At the r²SCAN+rVV10 level, LaIn2Bi3 (space group Cmmm, #65) shows a reflectance (450 nm) of 65 %, a reflectance (550 nm) of 66 %, a reflectance (633 nm) of 70 % and a reflectance (650 nm) of 70 %.
At the r2SCAN meta-GGA level, molybdenum monoarsenide (space group P-6m2, #187) shows a reflectance (450 nm) of 51 %, a reflectance (550 nm) of 46 %, a reflectance (633 nm) of 47 % and a reflectance (650 nm) of 49 %.
At the r2SCAN meta-GGA level, ZrCuIn (space group P-62m, #189) shows a reflectance (450 nm) of 52 %, a reflectance (550 nm) of 52 %, a reflectance (633 nm) of 53 % and a reflectance (650 nm) of 53 %.
At the r2SCAN meta-GGA level, ZrRhIrSn (space group I-4m2, #119) shows a reflectance (450 nm) of 56 %, a reflectance (550 nm) of 53 %, a reflectance (633 nm) of 53 % and a reflectance (650 nm) of 54 %.
At the r2SCAN meta-GGA level, TaNiB3 (space group Cmcm, #63) shows a reflectance (450 nm) of 50 %, a reflectance (550 nm) of 54 %, a reflectance (633 nm) of 53 % and a reflectance (650 nm) of 53 %.
According to r²SCAN+rVV10, BiPt2Se3 (space group P-3m1, #164) has a reflectance (450 nm) of 49 %, a reflectance (550 nm) of 54 %, a reflectance (633 nm) of 52 % and a reflectance (650 nm) of 52 %.
According to r²SCAN+rVV10, Y6Sb2AsTe3 (space group C2/m, #12) has a reflectance (450 nm) of 32 %, a reflectance (550 nm) of 28 %, a reflectance (633 nm) of 24 % and a reflectance (650 nm) of 23 %.
According to r2SCAN meta-GGA, CoPd (space group P4/mmm) has a reflectance (450 nm) of 61 %, a reflectance (550 nm) of 66 %, a reflectance (633 nm) of 69 % and a reflectance (650 nm) of 69 %.
At the r2SCAN meta-GGA level, Ti2NbRh2Al5 (space group P4/mbm, #127) shows a reflectance (450 nm) of 49 %, a reflectance (550 nm) of 55 %, a reflectance (633 nm) of 56 % and a reflectance (650 nm) of 56 %.
According to r2SCAN meta-GGA, Ni2IrCu (space group Cmmm, #65) has a reflectance (450 nm) of 64 %, a reflectance (550 nm) of 68 %, a reflectance (633 nm) of 70 % and a reflectance (650 nm) of 70 %.
According to r²SCAN+rVV10, NiV2Se4S2 (space group C2/m, #12) has a reflectance (450 nm) of 42 %, a reflectance (550 nm) of 41 %, a reflectance (633 nm) of 42 % and a reflectance (650 nm) of 42 %.
According to r²SCAN+rVV10, AsTeSe3 (space group P21/m, #11) has a reflectance (450 nm) of 54 %, a reflectance (550 nm) of 53 %, a reflectance (633 nm) of 55 % and a reflectance (650 nm) of 55 %.
At the r2SCAN meta-GGA level, Sr3Pd3Sb (space group Cmcm, #63) shows a reflectance (450 nm) of 42 %, a reflectance (550 nm) of 44 %, a reflectance (633 nm) of 46 % and a reflectance (650 nm) of 46 %.
At the r²SCAN+rVV10 level, LaY2ScBi4 (space group P2/m) shows a reflectance (450 nm) of 43 %, a reflectance (550 nm) of 42 %, a reflectance (633 nm) of 43 % and a reflectance (650 nm) of 43 %.
At the r²SCAN+rVV10 level, CuPtTe4 (space group P2/m, #10) shows a reflectance (450 nm) of 51 %, a reflectance (550 nm) of 55 %, a reflectance (633 nm) of 54 % and a reflectance (650 nm) of 54 %.
According to r2SCAN meta-GGA, Nb6MoPt (space group I4/mmm, #139) has a reflectance (450 nm) of 59 %, a reflectance (550 nm) of 63 %, a reflectance (633 nm) of 67 % and a reflectance (650 nm) of 68 %.
At the r2SCAN meta-GGA level, Ti3PdN (space group Cmcm) shows a reflectance (450 nm) of 48 %, a reflectance (550 nm) of 55 %, a reflectance (633 nm) of 58 % and a reflectance (650 nm) of 58 %.
At the r2SCAN meta-GGA level, CeNdN2 (space group R-3m, #166) shows a reflectance (450 nm) of 24 %, a reflectance (550 nm) of 23 %, a reflectance (633 nm) of 37 % and a reflectance (650 nm) of 37 %.
According to r2SCAN meta-GGA, LuPt2Cu3 (space group R3m, #160) has a reflectance (450 nm) of 53 %, a reflectance (550 nm) of 64 %, a reflectance (633 nm) of 61 % and a reflectance (650 nm) of 61 %.
At the r2SCAN meta-GGA level, YAlSi (space group P-6m2, #187) shows a reflectance (450 nm) of 47 %, a reflectance (550 nm) of 61 %, a reflectance (633 nm) of 60 % and a reflectance (650 nm) of 59 %.
At the r2SCAN meta-GGA level, PdTeS (space group C2/m, #12) shows a reflectance (450 nm) of 52 %, a reflectance (550 nm) of 60 %, a reflectance (633 nm) of 64 % and a reflectance (650 nm) of 64 %.
At the r2SCAN meta-GGA level, SrCuAs2 (space group Cmcm) shows a reflectance (450 nm) of 35 %, a reflectance (550 nm) of 40 %, a reflectance (633 nm) of 49 % and a reflectance (650 nm) of 51 %.
At the r2SCAN meta-GGA level, ZrTaNb (space group Imma, #74) shows a reflectance (450 nm) of 65 %, a reflectance (550 nm) of 61 %, a reflectance (633 nm) of 57 % and a reflectance (650 nm) of 56 %.
At the r2SCAN meta-GGA level, Ba6Ag5In (space group Immm, #71) shows a reflectance (450 nm) of 50 %, a reflectance (550 nm) of 34 %, a reflectance (633 nm) of 28 % and a reflectance (650 nm) of 31 %.
At the r2SCAN meta-GGA level, ZrPdPt4 (space group C2/m, #12) shows a reflectance (450 nm) of 52 %, a reflectance (550 nm) of 57 %, a reflectance (633 nm) of 62 % and a reflectance (650 nm) of 63 %.
At the r2SCAN meta-GGA level, Sc4AsPSe2 (space group P2/m, #10) shows a reflectance (450 nm) of 33 %, a reflectance (550 nm) of 28 %, a reflectance (633 nm) of 26 % and a reflectance (650 nm) of 25 %.
According to r2SCAN meta-GGA, Y10Ge3As3 (space group P-62m, #189) has a reflectance (450 nm) of 41 %, a reflectance (550 nm) of 42 %, a reflectance (633 nm) of 45 % and a reflectance (650 nm) of 46 %.
At the r2SCAN meta-GGA level, La2Ni4Sn3Ge (space group P-4m2, #115) shows a reflectance (450 nm) of 40 %, a reflectance (550 nm) of 43 %, a reflectance (633 nm) of 49 % and a reflectance (650 nm) of 49 %.
According to r2SCAN meta-GGA, TiAg2 (space group P6/mmm, #191) has a reflectance (450 nm) of 46 %, a reflectance (550 nm) of 60 %, a reflectance (633 nm) of 65 % and a reflectance (650 nm) of 65 %.
At the r²SCAN+rVV10 level, BaAuBi (space group I41md, #109) shows a reflectance (450 nm) of 43 %, a reflectance (550 nm) of 43 %, a reflectance (633 nm) of 56 % and a reflectance (650 nm) of 56 %.
According to r²SCAN+rVV10, NiZr2Se6 (space group C2/m, #12) has a reflectance (450 nm) of 31 %, a reflectance (550 nm) of 32 %, a reflectance (633 nm) of 31 % and a reflectance (650 nm) of 32 %.
According to r2SCAN meta-GGA, Rh8In (space group I4/mmm, #139) has a reflectance (450 nm) of 72 %, a reflectance (550 nm) of 74 %, a reflectance (633 nm) of 75 % and a reflectance (650 nm) of 76 %.